Simulation summary

CuAu-I Ga<sub>0.5</sub>Al<sub>0.5</sub>As, biaxial ε<sub>∥</sub> = +1%, (001) plane | GFN1-xTB (tight binding) | V/N 23 A^3/atom
Mo<sub>7</sub>CrN<sub>8</sub> (Pmm2), biaxial ε<sub>∥</sub> = +1.2%, (001) plane | MACE-MPA-0 (machine-learned potential) | V/N 10 A^3/atom